[r2SCAN + one-dimensional multiphonon theory with HSE06 coupling] m-HfO₂, Lu–vacancy defect pair (LuHf–VO), O site with Hf coordination number 3 and average bond distance 2.08 Å, supercell moment 1 μB for charge 0, 0 μB for charge -1 (remark: such values missed their lab check badly, and real capture can be far faster): electron capture cross-section σ_n at 300 K via direct multiphonon emission, defect charge q = 0 before capture = 5e-16 cm²
[DD-r2SCAN + one-dimensional multiphonon theory with HSE06 coupling] wurtzite GaN (No. 186), S–vacancy defect pair (SN–VGa), total spin moment of 1 μB in the -1 charge state and 0 μB in the -2 charge state (remark: such values missed their lab check badly, and real capture can be far faster): electron capture cross-section σ_n at 300 K via direct multiphonon emission, defect charge q = -1 before capture = 2.7e-21 cm²
[HSE06 + one-dimensional multiphonon theory] tetragonal SrTiO3 (I4/mcm), vacancy of Ti, net spin 1 μB at charge -1 and 0 μB at charge -2, in a metastable form at charge -1 (remark: one charge is never the lowest (negative U); depends on the cell's size; may include a distortion of the host itself; from an extrapolated curve; other routes probably dominate; such values missed their lab check badly, and real capture can be far faster): direct multiphonon hole capture cross-section at 300 K, charge state -2 = 4e-16 cm², direct multiphonon hole capture cross-section at 150 K, charge state -2 = 5e-17 cm², direct multiphonon hole capture cross-section at 450 K, charge state -2 = 1.2e-15 cm², direct multiphonon hole capture coefficient at 300 K for the defect in charge state -2 = 2.6e-09 cm³/s, thermal activation energy of σ_p near 300 K, hole capture by the defect in charge state -2 = 0.08 eV
[r2SCAN + one-dimensional multiphonon theory with HSE06 coupling] cassiterite (SnO₂), Pd atom occupying a Sn lattice site (PdSn), total spin moment of 0 μB in the 0 charge state and 1 μB in the -1 charge state (remark: one charge would lose its carrier to a band; other routes probably dominate; such values missed their lab check badly, and real capture can be far faster): direct multiphonon hole capture cross-section at 300 K, charge state -1 = 5.1e-21 cm²
[HSE06 + one-dimensional multiphonon theory] beta-Ga₂O₃, Al–vacancy defect pair (AlGa–VO), CN(Ga site) = 6 O at 2.00 Å on average, CN(O site) = 3 Ga at 1.87 Å on average, total moment 1 μ_B in the +1 charge state and 0 μ_B in the 0 charge state, using the metastable structure of the +1 charge state (remark: one charge is never the lowest (negative U); the pair isn't bound at some charges; the host also self-traps holes; such values missed their lab check badly, and real capture can be far faster): direct multiphonon hole capture cross-section at 300 K, charge state 0 = 1.1e-16 cm², direct multiphonon hole capture cross-section at 150 K, charge state 0 = 6.7e-17 cm², direct multiphonon hole capture cross-section at 450 K, charge state 0 = 1.8e-16 cm², direct multiphonon hole capture coefficient at 300 K for the defect in charge state 0 = 6.4e-10 cm³/s, thermal activation energy of σ_p near 300 K, hole capture by the defect in charge state 0 = 0.03 eV
[HISS + one-dimensional multiphonon theory with HSE06 coupling] zinc-blende GaSb (No. 216), Ti atom occupying a Ga lattice site (TiGa), total spin moment of 1 μB in the 0 charge state and 2 μB in the -1 charge state (remark: from an extrapolated curve; other routes probably dominate; such values missed their lab check badly, and real capture can be far faster): direct multiphonon hole capture cross-section at 300 K, charge state -1 = 8.6e-24 cm²
[HSE06 + one-dimensional multiphonon theory] hexagonal La₂O₃, La vacancy (VLa), N↑ − N↓ equivalent to 1 μB at q = 0 and 0 μB at q = -1, higher-lying local minimum at q = 0 (remark: the same atoms are lower as another defect; the host also self-traps holes; from an extrapolated curve; other routes probably dominate; such values missed their lab check badly, and real capture can be far faster): direct multiphonon hole capture cross-section at 300 K, charge state -1 = 6.3e-15 cm², direct multiphonon hole capture cross-section at 450 K, charge state -1 = 5e-15 cm², direct multiphonon hole capture coefficient at 300 K for the defect in charge state -1 = 4.9e-08 cm³/s, thermal activation energy of σ_p near 300 K, hole capture by the defect in charge state -1 = -0.01 eV
[r2SCAN + one-dimensional multiphonon theory with HSE06 coupling] Si-I, Bi–Te defect pair (BiSi–TeSi), total spin moment of 1 μB in the +2 charge state and 0 μB in the +1 charge state (remark: one charge is never the lowest (negative U); it has rearranged away from the named sites; the pair isn't bound at some charges; one charge would lose its carrier to a band; such values missed their lab check badly, and real capture can be far faster): direct multiphonon hole capture cross-section at 300 K, charge state +1 = 3.2e-19 cm²
[DD-r2SCAN + one-dimensional multiphonon theory with HSE06 coupling] zinc-blende GaAs (F-43m), Zn on Ga's site next to a vacancy of As, net spin 1 μB at charge +1 and 0 μB at charge 0, in a metastable form at charge 0 (remark: one charge is never the lowest (negative U); one vibration describes it poorly; such values missed their lab check badly, and real capture can be far faster): direct multiphonon hole capture cross-section at 300 K, charge state 0 = 4.6e-17 cm²
[r2SCAN + one-dimensional multiphonon theory with HSE06 coupling] 4H-SiC (P63mc), N on C's site next to O on C's site, on the hexagonal site of C and the quasi-cubic site of C, net spin 0 μB at charge +1 and 1 μB at charge 0, in a metastable form at charge +1 (remark: one charge is never the lowest (negative U); from an extrapolated curve; other routes probably dominate; such values missed their lab check badly, and real capture can be far faster): electron capture cross-section σ_n at 300 K via direct multiphonon emission, defect charge q = +1 before capture = 2.3e-15 cm²
[r2SCAN + one-dimensional multiphonon theory with HSE06 coupling] 2H-AlN, Na atom occupying an Al lattice site (NaAl), total spin moment of 3 μB in the +1 charge state and 2 μB in the 0 charge state (remark: the spin is unsure; from an extrapolated curve; depends on where the coupling is taken; such values missed their lab check badly, and real capture can be far faster): direct multiphonon hole capture cross-section at 300 K, charge state 0 = 1.6e-15 cm²
[HISS + one-dimensional multiphonon theory with HSE06 coupling] wurtzite ZnO, interstitial O (Oᵢ), total spin moment of 1 μB in the +1 charge state and 0 μB in the 0 charge state (remark: other routes probably dominate; such values missed their lab check badly, and real capture can be far faster): electron capture cross-section σ_n at 300 K via direct multiphonon emission, defect charge q = +1 before capture = 5.1e-19 cm²
[DD-r2SCAN + one-dimensional multiphonon theory with HSE06 coupling] anatase TiO₂, Bi atom occupying a Ti lattice site (BiTi), total spin moment of 1 μB in the 0 charge state and 0 μB in the -1 charge state (remark: one charge is never the lowest (negative U); the host also self-traps holes; other routes probably dominate; such values missed their lab check badly, and real capture can be far faster): direct multiphonon hole capture cross-section at 300 K, charge state -1 = 2.1e-23 cm²
[HISS + one-dimensional multiphonon theory with HSE06 coupling] beta-Si3N4 (P63/m), Hf on Si's site next to a vacancy of N, on the N site with 3 Si neighbours at a mean 1.73 Å, net spin 1 μB at charge +2 and 0 μB at charge +1 (remark: one charge is never the lowest (negative U); one vibration describes it poorly; other routes probably dominate; such values missed their lab check badly, and real capture can be far faster): direct multiphonon hole capture cross-section at 300 K, charge state +1 = 1.6e-22 cm²
[r2SCAN + one-dimensional multiphonon theory with HSE06 coupling] zinc-blende GaP, Pd atom occupying a Ga lattice site (PdGa), total spin moment of 3 μB in the 0 charge state and 2 μB in the -1 charge state (remark: the spin is unsure; from an extrapolated curve; other routes probably dominate; such values missed their lab check badly, and real capture can be far faster): direct multiphonon hole capture cross-section at 300 K, charge state -1 = 1.7e-17 cm²
[DD-r2SCAN + one-dimensional multiphonon theory with HSE06 coupling] baddeleyite (ZrO₂), N atom occupying an O lattice site (NO), at the O site with 3 Zr neighbors (average distance 2.09 Å), spin moment 1 μB in the 0 charge state and 0 μB in the -1 charge state, with the -1 charge state in a metastable structure (remark: one charge is never the lowest (negative U); the host also self-traps holes; from an extrapolated curve; other routes probably dominate; such values missed their lab check badly, and real capture can be far faster): direct multiphonon hole capture cross-section at 300 K, charge state -1 = 6.8e-17 cm²
[HSE06 + one-dimensional multiphonon theory] CuAu-I ordered In₀.₅Ga₀.₅As (No. 115), Ag atom occupying a Ga lattice site (AgGa), total spin moment of 0 μB in the 0 charge state and 1 μB in the -1 charge state (remark: the spin is unsure; from an extrapolated curve; other routes probably dominate; depends on where the coupling is taken; such values missed their lab check badly, and real capture can be far faster): direct multiphonon hole capture cross-section at 300 K, charge state -1 = 1.8e-16 cm², direct multiphonon hole capture cross-section at 150 K, charge state -1 = 1.8e-16 cm², direct multiphonon hole capture cross-section at 450 K, charge state -1 = 1.6e-16 cm², direct multiphonon hole capture coefficient at 300 K for the defect in charge state -1 = 3.2e-09 cm³/s, thermal activation energy of σ_p near 300 K, hole capture by the defect in charge state -1 = 0.00 eV
[HISS + one-dimensional multiphonon theory with HSE06 coupling] zircon-type HfSiO₄, Zn atom occupying a Hf lattice site (ZnHf), total spin moment of 2 μB in the +2 charge state and 1 μB in the +1 charge state (remark: the same atoms are lower as another defect; such values missed their lab check badly, and real capture can be far faster): direct multiphonon hole capture cross-section at 300 K, charge state +1 = 4e-20 cm²
[r2SCAN + one-dimensional multiphonon theory with HSE06 coupling] rock-salt MgO, Ag atom occupying a Mg lattice site (AgMg), total spin moment of 2 μB in the +1 charge state and 1 μB in the 0 charge state (remark: from an extrapolated curve; other routes probably dominate; depends on where the coupling is taken; such values missed their lab check badly, and real capture can be far faster): direct multiphonon hole capture cross-section at 300 K, charge state 0 = 6.2e-19 cm²
[DD-r2SCAN + one-dimensional multiphonon theory with HSE06 coupling] zinc-blende ZnS (No. 216), Au atom occupying a Zn lattice site (AuZn), total spin moment of 2 μB in the +1 charge state and 1 μB in the 0 charge state (remark: from an extrapolated curve; such values missed their lab check badly, and real capture can be far faster): direct multiphonon hole capture cross-section at 300 K, charge state 0 = 1.8e-14 cm²
[r2SCAN + one-dimensional multiphonon theory with HSE06 coupling] Si2N2O (Cmc21), Ti on Si's site, net spin 2 μB at charge -2 and 1 μB at charge -3, in a metastable form at charge -2 (remark: one charge is never the lowest (negative U); a lower electronic state was found; the repulsion is overstated; such values missed their lab check badly, and real capture can be far faster): electron capture cross-section σ_n at 300 K via direct multiphonon emission, defect charge q = -2 before capture = 7.2e-23 cm²
[HISS + one-dimensional multiphonon theory with HSE06 coupling] ordered Hf₀.₅Zr₀.₅O₂ (No. 7), Au atom occupying a Hf lattice site (AuHf), total spin moment of 1 μB in the -2 charge state and 0 μB in the -3 charge state (remark: it has rearranged away from the named sites; one vibration describes it poorly; depends on where the coupling is taken; such values missed their lab check badly, and real capture can be far faster): electron capture cross-section σ_n at 300 K via direct multiphonon emission, defect charge q = -2 before capture = 1.4e-21 cm²
[HSE06 + one-dimensional multiphonon theory] rutile GeO₂ (No. 136), Ge vacancy (VGe), total spin moment of 2 μB in the 0 charge state and 1 μB in the -1 charge state (remark: the same atoms are lower as another defect; other routes probably dominate; such values missed their lab check badly, and real capture can be far faster): direct multiphonon hole capture cross-section at 300 K, charge state -1 = 3.6e-20 cm², direct multiphonon hole capture cross-section at 150 K, charge state -1 = 5e-20 cm², direct multiphonon hole capture cross-section at 450 K, charge state -1 = 3.7e-20 cm², direct multiphonon hole capture coefficient at 300 K for the defect in charge state -1 = 3.7e-13 cm³/s, thermal activation energy of σ_p near 300 K, hole capture by the defect in charge state -1 = 0.00 eV
[HSE06 + one-dimensional multiphonon theory] zinc-blende InP (F-43m), Tc on In's site, net spin 1 μB at charge +1 and 0 μB at charge 0 (remark: from an extrapolated curve; other routes probably dominate; depends on where the coupling is taken; such values missed their lab check badly, and real capture can be far faster): direct multiphonon hole capture cross-section at 300 K, charge state 0 = 1.5e-20 cm², direct multiphonon hole capture cross-section at 150 K, charge state 0 = 2.8e-21 cm², direct multiphonon hole capture cross-section at 450 K, charge state 0 = 5.1e-20 cm², direct multiphonon hole capture coefficient at 300 K for the defect in charge state 0 = 2.2e-13 cm³/s, thermal activation energy of σ_p near 300 K, hole capture by the defect in charge state 0 = 0.08 eV
[HSE06 + one-dimensional multiphonon theory] bixbyite In₂O₃, Ru atom occupying an In lattice site (RuIn), In site with O coordination number 6 and average bond distance 2.18 Å, supercell moment 3 μB for charge +2, 2 μB for charge +1 (remark: other routes probably dominate; depends on where the coupling is taken; such values missed their lab check badly, and real capture can be far faster): electron capture cross-section σ_n at 300 K via direct multiphonon emission, defect charge q = +2 before capture = 1.8e-15 cm², electron capture cross-section σ_n at 150 K via direct multiphonon emission, defect charge q = +2 before capture = 2.1e-15 cm², electron capture cross-section σ_n at 450 K via direct multiphonon emission, defect charge q = +2 before capture = 1.9e-15 cm², direct multiphonon rate coefficient for electron capture at T = 300 K into the defect with initial charge q = +2 = 4.4e-08 cm³/s, apparent activation energy for thermally activated electron capture, from σ_n(T) near 300 K, capture at charge +2 = 0.00 eV
[r2SCAN + one-dimensional multiphonon theory with HSE06 coupling] InGaZnO₄ (indium gallium zinc oxide) (No. 10), Ga–W defect pair (GaZn–WIn), with an ordered cation distribution, In sublattice site surrounded by 6 O at 2.19 Å on average, net spin moment 1 μB when the charge is +3 and 2 μB when it is +2 (remark: the pair isn't bound at some charges; from an extrapolated curve; such values missed their lab check badly, and real capture can be far faster): electron capture cross-section σ_n at 300 K via direct multiphonon emission, defect charge q = +3 before capture = 1.9e-14 cm²
[r2SCAN + one-dimensional multiphonon theory with HSE06 coupling] α-Al₂O₃ (No. 167), Ni in an interstitial position (Niᵢ), total spin moment of 0 μB in the 0 charge state and 1 μB in the -1 charge state (remark: one charge is never the lowest (negative U); from an extrapolated curve; such values missed their lab check badly, and real capture can be far faster): electron capture cross-section σ_n at 300 K via direct multiphonon emission, defect charge q = 0 before capture = 1e-18 cm²
[HISS + one-dimensional multiphonon theory with HSE06 coupling] Cu2O (Pn-3m), Cl on O's site, net spin 0 μB at charge +1 and 1 μB at charge 0 (remark: it has rearranged away from the named sites; one charge is never the lowest (negative U); one vibration describes it poorly; such values missed their lab check badly, and real capture can be far faster): direct multiphonon hole capture cross-section at 300 K, charge state 0 = 1.5e-24 cm²